Calculations on Ni2 Te2 Zr1 (P3̄m1, #164) with DFT (PBE) yield a volume of 23.6 Å³ per atom.
Calculations on Al1 Ni2 Si3 (C222₁, #20) with r2SCAN meta-GGA yield a calculated band gap of 0.00 eV.
With r2SCAN meta-GGA, we obtain for B2 Co2 La1 (I4/mmm, #139) a phonon-limited resistivity at 300 K along the best direction in r2SCAN of 19.00 μΩ cm, a ratio of the highest to the lowest resistivity by direction in r2SCAN of 1.39, a phonon-limited resistivity at 77 K by Ziman's formula in r2SCAN of 2.92 μΩ cm, a rise of the phonon-limited resistivity with temperature at 300 K in r2SCAN of 0.42 % per K, a Drude lifetime of the electrons at 300 K in r2SCAN of 14.4 fs and a plasma energy in r2SCAN of 3.82 eV.
With r2SCAN, of the electrons alone, at long wavelengths, we obtain for CsPaO3 (Pm-3m) a refractive index of 2.140 and a birefringence of 0.000.
With rev-vdW-DF2, we obtain for Bi1 I2 Li1 O1 (P4/nmm, #129) a density of 6.33 g/cm³ and an energy above competing phases of 12 meV/atom.
Calculations on Tl2SrSe2 (R-3m) with r2SCAN+rVV10 yield an energy of formation of -1.20 eV per atom.
Calculations on KAlSi (P4/nmm) with r2SCAN meta-GGA yield a phonon-limited resistivity at 300 K along the best direction of 59.49 μΩ cm, a ratio of the highest to the lowest resistivity by direction of 282.83, a phonon-limited resistivity at 77 K by Ziman's formula in r2SCAN of 11.46 μΩ cm, a rise of the phonon-limited resistivity with temperature at 300 K in r2SCAN of 0.38 % per K, a Drude lifetime of the electrons at 300 K in r2SCAN of 13.2 fs and a plasma energy in r2SCAN of 2.04 eV.
Calculations on Ca1 P2 Si1 (I4̄2d, #122) with r2SCAN meta-GGA yield an energy of formation of -0.80 eV per atom.
With r2SCAN+rVV10, we obtain for H4 Li4 Pt1 (I4/m, #87) a density of 4.62 g/cm³, an energy above competing phases of 79 meV/atom, a cohesive energy of 2.87 eV/atom and a states at Fermi level of 0.17 per eV per atom.
Calculations on Mg2InGa (P4/mmm) with r2SCAN, for the best-conducting or the mean polarisation yield an energy of the lowest plasmon for the best-conducting or the mean polarisation of 12.31 eV.
With r2SCAN, on the structure from r2SCAN+rVV10, of the electrons alone, at long wavelengths, we obtain for PdAsSe (C2/c) a refractive index in r2SCAN of 3.862 and a birefringence in r2SCAN of 1.080.
With HSE06 hybrid DFT, we obtain for Na1 O3 Rb1 Si1 (Pna2₁, #33) a calculated least direct gap of 5.96 eV.